{"compound": "lead osmium oxide (Pb2OsO4)", "space_group": "P4_2/mbc", "method": "HSE06", "calculated E_gap [eV]": 1.27}